Calculated properties

According to r2SCAN+rVV10, NiZr2S4 (space group C2/m) (no spin) has a density of 4.53 g/cm³ and a cohesive energy of 5.73 eV/atom. According to DFT (PBE), CrFeB8 (space group P21) has a density of 4.42 g/cm³, an energy above competing phases of 16 meV/atom, a cohesive energy of 6.13 eV/atom and a states at Fermi level of 0.16 per eV per atom. According to r2SCAN+rVV10, Na2Ir(OH)6 (space group P-1) has a density of 4.24 g/cm³, an energy above competing phases of 21 meV/atom and a cohesive energy of 3.95 eV/atom. At the r2SCAN+D4 level, C2HNBr3 (space group P-1) shows a density of 3.20 g/cm³ and an energy above competing phases of 218 meV/atom. According to r2SCAN+rVV10, Tl4TeO5 (space group P-1) has a density of 9.44 g/cm³, an energy above competing phases of 13 meV/atom and a cohesive energy of 3.59 eV/atom. According to r2SCAN meta-GGA, LiYTl (space group P-62m) has a density of 6.92 g/cm³, an energy above competing phases of -8 meV/atom, a cohesive energy of 3.00 eV/atom and a states at Fermi level of 0.83 per eV per atom. According to r2SCAN+U, CoFeO2(OH)2 (space group Fdd2) has a density of 4.64 g/cm³. At the DFT (PBE) level, Sr2BiScO6 (space group P21/c) shows a density of 6.14 g/cm³, an energy above competing phases of -46 meV/atom and a cohesive energy of 5.28 eV/atom. According to DFT (PBE), K2(NH3)H2 (space group Amm2) has a density of 1.19 g/cm³ and a cohesive energy of 2.53 eV/atom. According to DFT (PBE), Nb5C4 (space group P-3m1) (no spin) has a density of 7.71 g/cm³, a cohesive energy of 7.93 eV/atom and a states at Fermi level of 0.51 per eV per atom. According to r2SCAN meta-GGA, ZrCr2H4 (space group I41/a) has a density of 5.46 g/cm³, an energy above competing phases of 52 meV/atom, a cohesive energy of 3.36 eV/atom and a states at Fermi level of 0.26 per eV per atom. At the r2SCAN meta-GGA level, Mo2P3 (space group P-6m2) shows a density of 6.09 g/cm³, an energy above competing phases of 12 meV/atom, a cohesive energy of 4.89 eV/atom and a states at Fermi level of 0.19 per eV per atom.